Computed values

Within rev-vdW-DF2, the surface species AlH(Me-amd) on aluminum/ruthenium-terminated RuAl(110) (Me-amd: N,N'-dimethylacetamidinate) is found to have a shortest interfacial Al–Ru bond, adsorbate Al to surface Ru of 2.45 Å, a nearest-neighbor distance from adsorbate Al to surface Al of 2.90 Å, a shortest interfacial H–Ru bond, adsorbate H to surface Ru of 1.69 Å, an intra-adsorbate Al–N bond length of 1.93 Å, a maximum C–N bond distance in the adsorbate of 1.44 Å and an intra-adsorbate Al–C bond length of 2.35 Å.